Calculated properties

At the PBE0-D3(BJ)/SMD//B3LYP-D4 level, the aqueous-phase reaction H2O + B(NH2)2(NHB(OH)(NH2)) → B(NH2)3 + B(OH)2(NH2) (undissociated molecules at 1 mol/L in pure water, no explicit solvent) (remark: checked against only a few measurements) shows a reaction free energy at 25 °C of -38.8 kJ mol⁻¹.
According to r2SCAN, an Ag atom dissolved interstitially in amorphous Ti47N33O20 (relaxed from the largest voids, mean over sites) (remark: this method missed its lab check; a learned potential made the glass; other atoms move most in some hops; some hops don't start from their lowest state; single hops understate the barrier to diffusion) has a lowest single-hop migration barrier of 1.37 eV and a solution energy at the easiest hop's saddle against bulk Ag of 3.84 eV.
At the scalar-relativistic PBE0 level, the V + Lu system (two neutral atoms in free space) (lowest electronic state found, relative to the separate atoms) (remark: not checked against measurements) shows an interaction energy at a separation of 2.2 Å of -0.896 eV.
According to rev-vdW-DF2, NEt3 adsorbed on bare θ-TaN(0001), ending in Ta (coverage 1.12 per nm², intact) (remark: the same calculation in r2SCAN+rVV10 missed its lab check; the surface is metastable, as it has a lower form) has an adsorption energy, defined as E(adsorbate/surface) − E(surface) − E(free adsorbate) of -1.01 eV.